First-principles data

With DFT (r2SCAN), we obtain for LaMoRuP2 (I-4m2) a Mo quadrupolar coupling constant CQ (absolute value) of 5.18 MHz, a highest ν_NQR(Mo) of 1.55 MHz, a zz component of the Ru electric-field-gradient tensor in its principal axis system of 8.77 ×10²¹ V/m², a ηQ(Ru) of 0.00, a Ru quadrupolar coupling constant CQ (absolute value) of 97.5 MHz and a highest ν_NQR(Ru) of 29.3 MHz.
With DFT (r2SCAN), we obtain for AlMo4Te4Se4 (F-43m) a Mo quadrupolar coupling constant CQ (absolute value) of 1.40 MHz, a highest ν_NQR(Mo) of 0.396 MHz, a zz component of the Te electric-field-gradient tensor in its principal axis system of 6.62 ×10²¹ V/m², a ηQ(Te) of 0.10, a zz component of the Se electric-field-gradient tensor in its principal axis system of -9.74 ×10²¹ V/m² and a ηQ(Se) of 0.23.
Calculations on LaCuAu4Ga2 (R-3m) with DFT (r2SCAN) yield a Cu quadrupolar coupling constant CQ (absolute value) of 7.70 MHz, a highest ν_NQR(Cu) of 3.85 MHz, a zz component of the Ga electric-field-gradient tensor in its principal axis system of 2.74 ×10²¹ V/m², a ηQ(Ga) of 0.00, a Ga quadrupolar coupling constant CQ (absolute value) of 11.3 MHz and a highest ν_NQR(Ga) of 5.67 MHz.
With DFT (r2SCAN), we obtain for Ta3Ru4Ga (P4/mmm) a Ga quadrupolar coupling constant CQ (absolute value) of 3.26 MHz and a highest ν_NQR(Ga) of 1.63 MHz.
With DFT (r2SCAN), we obtain for Li2NpN2 (P-3m1) a N quadrupolar coupling constant CQ (absolute value) of 0.117 MHz and a highest ν_NQR(N) of 0.088 MHz.
With r2SCAN+rVV10, we obtain for Na2ScInI6 (R3) an In quadrupolar coupling constant CQ (absolute value) of 5.15 MHz and a highest ν_NQR(In) of 0.858 MHz.
Calculations on HoBi2O4Cl (P4/mmm) with DFT (r2SCAN) yield an O quadrupolar coupling constant CQ (absolute value) of 3.96 MHz, a highest ν_NQR(O) of 1.05 MHz, a zz component of the Cl electric-field-gradient tensor in its principal axis system of 0.73 ×10²¹ V/m², a ηQ(Cl) of 0.00, a Cl quadrupolar coupling constant CQ (absolute value) of 1.45 MHz and a highest ν_NQR(Cl) of 0.725 MHz.
Calculations on Pt8GaAl2 (Immm) with DFT (r2SCAN) yield an Al quadrupolar coupling constant CQ (absolute value) of 1.36 MHz and a highest ν_NQR(Al) of 0.385 MHz.
With DFT (r2SCAN), we obtain for UNH (R-3m) a H quadrupolar coupling constant CQ (absolute value) of 0.0076 MHz and a highest ν_NQR(H) of 0.0057 MHz.
With r2SCAN+U, we obtain for Zn3Cr4PaO12 (Im-3) a Cr quadrupolar coupling constant CQ (absolute value) of 3.75 MHz, a highest ν_NQR(Cr) of 2.06 MHz, a zz component of the O electric-field-gradient tensor in its principal axis system of -3.76 ×10²¹ V/m², a ηQ(O) of 0.42, an O quadrupolar coupling constant CQ (absolute value) of 2.33 MHz and a highest ν_NQR(O) of 0.675 MHz.
Calculations on Rb2NaNbTe4 (I-42m) with r2SCAN+rVV10 yield a Na quadrupolar coupling constant CQ (absolute value) of 1.97 MHz, a highest ν_NQR(Na) of 0.987 MHz, a zz component of the Nb electric-field-gradient tensor in its principal axis system of -0.91 ×10²¹ V/m², a ηQ(Nb) of 0.00, a Nb quadrupolar coupling constant CQ (absolute value) of 7.05 MHz and a highest ν_NQR(Nb) of 1.17 MHz.
Calculations on In4As3P (P-43m) with r2SCAN+rVV10 yield an As quadrupolar coupling constant CQ (absolute value) of 9.91 MHz, a highest ν_NQR(As) of 4.95 MHz and a zz component of the P electric-field-gradient tensor in its principal axis system of 0.00 ×10²¹ V/m².
Calculations on HfPdAl2 (Cmcm) with DFT (r2SCAN) yield a Pd quadrupolar coupling constant CQ (absolute value) of 104 MHz, a highest ν_NQR(Pd) of 31.0 MHz, a zz component of the Al electric-field-gradient tensor in its principal axis system of 1.19 ×10²¹ V/m², a ηQ(Al) of 0.06, an Al quadrupolar coupling constant CQ (absolute value) of 4.22 MHz and a highest ν_NQR(Al) of 1.27 MHz.
Calculations on CrAsO4 (I41md) with r2SCAN+U yield an As quadrupolar coupling constant CQ (absolute value) of 82.2 MHz and a highest ν_NQR(As) of 41.1 MHz.
With DFT (r2SCAN), we obtain for LaPd4Pt2 (I4/mmm) a Pd quadrupolar coupling constant CQ (absolute value) of 154 MHz and a highest ν_NQR(Pd) of 43.9 MHz.
With DFT (r2SCAN), we obtain for SrRuO4F (C2/m) a Ru quadrupolar coupling constant CQ (absolute value) of 128 MHz, a highest ν_NQR(Ru) of 38.1 MHz, a zz component of the F electric-field-gradient tensor in its principal axis system of 6.22 ×10²¹ V/m² and a ηQ(F) of 0.38.
With DFT (r2SCAN), we obtain for BaBi2Ga2O7 (C2) a Bi quadrupolar coupling constant CQ (absolute value) of 507 MHz, a highest ν_NQR(Bi) of 84.4 MHz, a zz component of the Ga electric-field-gradient tensor in its principal axis system of 3.77 ×10²¹ V/m², a ηQ(Ga) of 0.48, a Ga quadrupolar coupling constant CQ (absolute value) of 15.6 MHz and a highest ν_NQR(Ga) of 8.09 MHz.
Calculations on Li2CoGeS4 (Pc) with DFT (r2SCAN) yield a Ge quadrupolar coupling constant CQ (absolute value) of 2.19 MHz and a highest ν_NQR(Ge) of 0.348 MHz.
Calculations on SrUCl6 (R-3) with r2SCAN+U yield a Cl quadrupolar coupling constant CQ (absolute value) of 10.5 MHz and a highest ν_NQR(Cl) of 5.33 MHz.
With DFT (r2SCAN), we obtain for HfTa3Ga2 (Fmm2) a Ga quadrupolar coupling constant CQ (absolute value) of 26.9 MHz and a highest ν_NQR(Ga) of 13.4 MHz.
With DFT (r2SCAN), we obtain for Ca2ScNi9 (R-3m) a Sc quadrupolar coupling constant CQ (absolute value) of 19.6 MHz and a highest ν_NQR(Sc) of 4.19 MHz.
Calculations on RbMgCd3Sb3 (Pmm2) with r2SCAN+rVV10 yield a Mg quadrupolar coupling constant CQ (absolute value) of 5.19 MHz and a highest ν_NQR(Mg) of 1.45 MHz.
Calculations on C28H24Cl2CuN16O8 (P-1) with r2SCAN+rVV10 yield a Cl quadrupolar coupling constant CQ (absolute value) of 1.47 MHz and a highest ν_NQR(Cl) of 0.768 MHz.
With r2SCAN+rVV10, we obtain for Ca2PdSb (P21/m) a Sb quadrupolar coupling constant CQ (absolute value) of 70.1 MHz and a highest ν_NQR(Sb) of 20.4 MHz.